{"formula": "HfTiCSe", "sg": "P-6m2", "xc": "r2SCAN", "atomic volume [A^3/atom]": 15}
{"formula": "PuRbTeBr2", "sg": "Cmcm", "xc": "r2SCAN+rVV10", "electron band mass [m_0]": 1.40}